Calculations on hafnium nitride [Fm-3m] (in tension along [110], other stresses relaxed) with r2SCAN meta-GGA (remark: past the first instability in r2SCAN) yield a true tensile stress at 20% strain of 44.8 GPa, a true tensile stress at 22.5% strain of 46.3 GPa, a true tensile stress at 25% strain of 46.5 GPa, a true tensile stress at 27.5% strain of 47.0 GPa, a true tensile stress at 30% strain of 47.5 GPa and a true tensile stress at 32.5% strain of 47.8 GPa.

Calculations on an ordered alloy with Mn on 1 of 16 W sites in W [Im-3m] (neutral W15Mn cell of symmetry Pm-3m, in tension along [100], other stresses relaxed) with r2SCAN meta-GGA yield a true tensile stress at 1% strain of 3.90 GPa, a true tensile stress at 2.5% strain of 9.27 GPa, a true tensile stress at 5% strain of 16.8 GPa, a true tensile stress at 7.5% strain of 22.5 GPa, a true tensile stress at 10% strain of 26.2 GPa and a true tensile stress at 12.5% strain of 28.4 GPa.